Task: estimate the r²SCAN+rVV10 result for trigonal TiSe2(0001) grown on hexagonal Sm(0001).
Answer: separation work 2.84 J m-2, shortest film–substrate distance 2.96 angstrom and V_CPD 2.23 eV

Task: estimate the r²SCAN+rVV10 result for Sb(0001) on SrMoO3(110) (cubic perovskite structure).
Answer: ideal work of separation (W_sep) 0.57 J m-2, effective work of adhesion min(W_sep, 2γ_metal) 0.57 J m-2, angle of contact 25 deg and film–substrate separation 2.46 angstrom